CH3NC(CH3)O* dissociation to CH3C(O)NCH2* + H* at the (111) surface of rhodium | optB88-vdW//rev-vdW-DF2 (remark: not checked against measurements) | ΔE of reaction with adsorbates at infinite separation: -0.06 eV
gas-phase reaction RhF4 → RhF3 + F | RPBE//PBE0-D3(BJ) (remark: not checked against measurements) | enthalpy of reaction at 298 K: 302.8 kJ/mol
amorphous InGaZnO4 (cooled at 3 K/ps), O atom (bonded to 1 In and 2 Ga; 3.18 Å from the defect) at interstitial H (charge +1; as a hydroxyl; nearest metals Ga at 2.3 Å, Ga at 2.6 Å, In at 2.8 Å, In at 3.1 Å and In at 3.1 Å) | DFT (r2SCAN) (remark: not checked against measurements; a learned potential made the glass; without the cell's charged background, about 0.2 eV higher per unit of positive charge; with the core hole its sign may differ) | O 1s binding energy shift in the initial-state approximation, relative to the O mean in the pristine film: 0.64 eV | defect-induced initial-state shift in the O 1s binding energy of the same atom: 0.18 eV
O(2×2)/Ru(0001) surface with hcp-site O at 1/4 ML coverage, F atom (bonded to C; one of 3 alike) of intact adsorbed CF3COOH, at a coverage of 0.99/nm² | RPBE ΔSCF on r²SCAN+rVV10 geometries (remark: not checked against measurements; a charge-transfer final state, so the main line may lie higher) | ΔEB(F 1s) relative to C-bonded F in CF3COOH gas with the surface's pre-adsorption work function added: -1.38 eV
non-crystalline SiO2 with 4.1 surface OH groups per square nanometer, reaction O-H* + HfCl4 → O-HfCl3* + HCl at a full inhibitor layer of dichlorodimethylsilane (bound by SiMe2Cl2 + H* → SiC2H6Cl* + HCl; 2.8 per nm²), less one molecule per cell,, surface cell area 1.45 nm², p = 10 Pa | transition-state theory on r²SCAN+rVV10 (remark: not checked against measurements; one patch of a glass that a learned potential made; the slab has a lower form; with estimated vibrations) | common logarithm of the net per-site reaction rate in s⁻¹ at 150 °C, competition from other reactions ignored: 2.0 | common logarithm of the net per-site reaction rate in s⁻¹ at 250 °C, competition from other reactions ignored: 1.5 | common logarithm of the net per-site reaction rate in s⁻¹ at 350 °C, competition from other reactions ignored: 1.2
Ru adatom on Ir(111) | DFT (PBEsol) (remark: the same calculation in r2SCAN+rVV10 missed its lab check on metal adatoms; functionals disagree on its spin) | adatom adsorption energy, E_ads = E(slab+atom) − E(slab) − E(atom): -5.672 eV
Pca2_1 HfO2 (110) slab in vacuum (8 cation layers), polar axis ∥ c, double-sided HF adsorption at 1 per 36 Å² per face | r²SCAN+rVV10 (remark: not checked against measurements) | normalised mid-film polar displacement δ/δ_bulk along the bulk displacement direction: 92 % | absolute in-plane polar displacement of the cations with respect to the anions at mid-film: 0.263 Å | size of the out-of-plane polar shift between the cation and anion sublattices in the middle of the film: 0.000 Å
Si [Fd-3m], recoiling Si atom, bonded to 4 Si, 144-atom cell at 0 K, kicked along [0.69 1 -0.38], 54° from pointing at a bonded neighbour, on a line that passes 1.2 Å from the Si atom 4.3 Å ahead, one trajectory after a recoil of 11.9 eV | r²SCAN molecular dynamics | instantaneous KE of the primary recoil (t = 36.32 fs): 3.27 eV | instantaneous KE of the primary recoil (t = 57.32 fs): 1.18 eV | instantaneous KE of the primary recoil (t = 85.49 fs): 0.22 eV